Formula  Symmetry  Case  Functional  Remark  Result  experiment
GaInSb2  P3m1  neutral Sb-on-In antisite, 36-atom cell, from the pure elements  PET-OMat-S (machine-learned potential)  -  ΔEf 1.14 eV  -
iron (Fe)  Fm-3m  (110) face, 10.8 Å thick film  PET-OMat-S (machine-learned potential)  -  E_surf 2.64 J m⁻²  Fe (Im-3m): mean surface energy = 2.1 J/m² (generally measured just below the melting point)
PbSiC2  P3m1  (11-20) face, 6.8 Å thick film  HSE06 hybrid DFT  doubtful: the step to a band edge, which was taken from another method's bands, may not hold here  theoretical Eg (direct) 0.820 eV  -
AlGaNP  R3m  (11-20) face, 5.3 Å thick film  DFT (PBE)  -  E_surf 0.73 J m⁻²  -
face-centered cubic elemental silver  -  (110) face, 4.2 Å thick film  DFT-LDA  -  mean nearest-neighbour (NN) spacing 2.736 Å; slab thickness d between the centres of the outermost atoms 2.704 Å; minimum interatomic distance 2.704 Å  -
NbTa3As3P  C2  W dopant on a Nb site (W_Nb), sublattice concentration 1/4  r2SCAN meta-GGA  doubtful: it includes the strain energy of another functional's geometry  substitution energy E_sub 1.77 eV  -
NiCoIrSi6  Imm2  -  DFT (PBE)  -  cell volume per atom 14.0 Å³ per atom  -
ThCr2Si2-type Rh2BaAs2  I4/mmm  Sr dopant on a Ba site (Sr_Ba), sublattice concentration 1/5  r2SCAN meta-GGA  -  length of lattice vector a 4.049 Å; c-axis lattice parameter 12.90 Å; average distance from the dopant site to its 20 nearest neighbors 3.689 Å; per-atom volume change ΔV/V0 -1.176 %  -
sodium zinc antimonide (NaZnSb)  P4/nmm  (100) face, 8.9 Å thick film  PET-OMAD-S (machine-learned potential)  -  E_surf 0.41 J m⁻²  -
GaNi6Si  P4/mmm  -  revTPSS  -  largest local spin magnetic moment μ_spin 0.218 μ_B  -
C1b MnNiSb  -  (110) face, 10.3 Å thick film  DFT-LDA  doubtful: the average over energy may be far from the value at the Fermi level itself, and can even change the other way  DOS spin polarization near EF 62.85 %  -
rhombohedral antimony  R-3m  (0001) face, 7.4 Å thick film  PBEsol+SOC  doubtful: the k-mesh, or the interpolation on it, may be too coarse  vacuum work function 4.37 eV  Sb (rhombohedral, R-3m): work function = 4.6 eV